Calculated properties

1. glaserite-type Na2BaMg(PO4)2 (P-3m1): r2SCAN meta-GGA crystal density 3.87 g/cc, energy above the lowest-energy combination of other phases 5 meV/atom, E_coh 5.33 eV per atom
2. tetragonal AuTh2N2 (I4/mmm): r2SCAN meta-GGA atomic volume 20.9 Å3/atom
3. tetragonal Th2As3Se(112) slab (P4/nmm): r2SCAN meta-GGA E_vac − E_F 3.51 eV
4. trigonal Li2PtCl6 (P-31m): TASK computed E_g^dir − E_g (TASK) 0.03 eV
5. hexagonal BaPt5 (P6/mmm): r2SCAN meta-GGA net spin moment 0.00 μB/atom
6. monoclinic La3SbS3 (Cc): r2SCAN meta-GGA net spin moment 0.00 μB/atom
7. triclinic Sr2ThC6(021) slab (P-1): r2SCAN+rVV10 E_vac − E_F 2.67 eV
8. rhombohedral ZrNbN2 (R-3m): GGA-PBE crystal density 7.71 g/cc, energy above the lowest-energy combination of other phases 75 meV/atom, E_coh 7.29 eV per atom, DOS at E_F 0.37 per eV per atom